Crystal  Symmetry  Theory  Result
Zr6CBi  R-3  r²SCAN  interband part of Im ε(ω) at a photon energy of 3 eV 16; interband part of Im ε(ω) at a photon energy of 5 eV 9.2
MgPdCuAl  No. 216  r²SCAN  interband part of Im ε(ω) at a photon energy of 0.5 eV 34; interband part of Im ε(ω) at a photon energy of 0.75 eV 9.9; interband part of Im ε(ω) at a photon energy of 1 eV 4.0; interband part of Im ε(ω) at a photon energy of 1.25 eV 1.9; interband part of Im ε(ω) at a photon energy of 1.5 eV 1.2; interband part of Im ε(ω) at a photon energy of 2 eV 2.6
B2 YbRh  -  r²SCAN  interband part of Im ε(ω) at a photon energy of 0.5 eV 43; interband part of Im ε(ω) at a photon energy of 0.75 eV 33; interband part of Im ε(ω) at a photon energy of 1 eV 35; interband part of Im ε(ω) at a photon energy of 1.25 eV 26; interband part of Im ε(ω) at a photon energy of 1.5 eV 16; interband part of Im ε(ω) at a photon energy of 2 eV 11
BaMg8Al4  I4/mmm  r²SCAN  interband part of Im ε(ω) at a photon energy of 0.5 eV 100; interband part of Im ε(ω) at a photon energy of 0.75 eV 78; interband part of Im ε(ω) at a photon energy of 1 eV 60; interband part of Im ε(ω) at a photon energy of 1.25 eV 49; interband part of Im ε(ω) at a photon energy of 1.5 eV 40; interband part of Im ε(ω) at a photon energy of 2 eV 23
Y3Ag2Zn  No. 123  r²SCAN  interband part of Im ε(ω) at a photon energy of 3 eV 6.9; interband part of Im ε(ω) at a photon energy of 5 eV 4.7
YPd4As2  Cmmm  r²SCAN  interband part of Im ε(ω) at a photon energy of 0.5 eV 56; interband part of Im ε(ω) at a photon energy of 0.75 eV 37; interband part of Im ε(ω) at a photon energy of 1 eV 29; interband part of Im ε(ω) at a photon energy of 1.25 eV 22; interband part of Im ε(ω) at a photon energy of 1.5 eV 17; interband part of Im ε(ω) at a photon energy of 2 eV 17
ScPd2Zn10  Fmmm  r²SCAN  interband part of Im ε(ω) at a photon energy of 3 eV 17; interband part of Im ε(ω) at a photon energy of 5 eV 4.8
TiCoCu  No. 63  r²SCAN  interband part of Im ε(ω) at a photon energy of 0.5 eV 111; interband part of Im ε(ω) at a photon energy of 0.75 eV 51; interband part of Im ε(ω) at a photon energy of 1 eV 33; interband part of Im ε(ω) at a photon energy of 1.25 eV 33; interband part of Im ε(ω) at a photon energy of 1.5 eV 31; interband part of Im ε(ω) at a photon energy of 2 eV 28
Ti2CS  P63/mmc  r²SCAN  interband part of Im ε(ω) at a photon energy of 3 eV 9.7; interband part of Im ε(ω) at a photon energy of 5 eV 13
Cu4Au4Zn  No. 139  r²SCAN  interband part of Im ε(ω) at a photon energy of 0.5 eV 124; interband part of Im ε(ω) at a photon energy of 0.75 eV 46; interband part of Im ε(ω) at a photon energy of 1 eV 17; interband part of Im ε(ω) at a photon energy of 1.25 eV 9.4; interband part of Im ε(ω) at a photon energy of 1.5 eV 5.8; interband part of Im ε(ω) at a photon energy of 2 eV 5.1
SrSc2Pt9  No. 166  r²SCAN  interband part of Im ε(ω) at a photon energy of 3 eV 15; interband part of Im ε(ω) at a photon energy of 5 eV 5.4
ThMgZn  P-62m  r²SCAN  interband part of Im ε(ω) at a photon energy of 3 eV 8.1; interband part of Im ε(ω) at a photon energy of 5 eV 4.2
Sr2Pd3AuGa4  No. 115  r²SCAN  interband part of Im ε(ω) at a photon energy of 3 eV 4.2; interband part of Im ε(ω) at a photon energy of 5 eV 4.4
BaCa2LaPt  No. 123  r²SCAN  interband part of Im ε(ω) at a photon energy of 3 eV 6.7; interband part of Im ε(ω) at a photon energy of 5 eV 3.2
InSnSe2  No. 107  r²SCAN+rVV10  interband part of Im ε(ω) at a photon energy of 0.5 eV 0.00; interband part of Im ε(ω) at a photon energy of 0.75 eV 0.21; interband part of Im ε(ω) at a photon energy of 1 eV 8.4; interband part of Im ε(ω) at a photon energy of 1.25 eV 15; interband part of Im ε(ω) at a photon energy of 1.5 eV 15; interband part of Im ε(ω) at a photon energy of 2 eV 12
InTa2Te4  Imm2  r²SCAN+rVV10  interband part of Im ε(ω) at a photon energy of 3 eV 10; interband part of Im ε(ω) at a photon energy of 5 eV 12